{"formula": "In2PAs", "sg": "Pm", "case": "Pm configuration, 56% heteroatomic pairs", "xc": "PBE+D3(BJ)", "remark": "doubtful: it includes the strain energy of another functional's geometry", "relative energy vs. the Pm ordering with 44% heteroatomic pairs [meV per atom]": -1.886}
{"formula": "AlInN2 (aluminum indium nitride)", "sg": "Pm", "case": "Pm configuration, 56% heteroatomic pairs", "xc": "PBEsol+D3", "remark": "doubtful: it includes the strain energy of another functional's geometry", "relative energy vs. the Pm ordering with 44% heteroatomic pairs [meV per atom]": 20.66}
{"formula": "Al2SbBi", "sg": "Pm", "xc": "DFT (PBEsol)", "relative energy vs. the Pm ordering with 44% heteroatomic pairs [meV per atom]": -0.088}
{"formula": "GaAlP2 (gallium aluminum phosphide)", "sg": "Pm", "case": "Pm configuration, 56% heteroatomic pairs", "xc": "GFN1-xTB (tight binding)", "relative energy vs. the Pm ordering with 44% heteroatomic pairs [meV per atom]": -6.754}
{"formula": "Ge4SSe2Te", "sg": "Pm", "case": "Pm configuration, 22% heteroatomic pairs", "xc": "r²SCAN+rVV10", "relative energy vs. the Pm ordering with 44% heteroatomic pairs [meV per atom]": -0.821}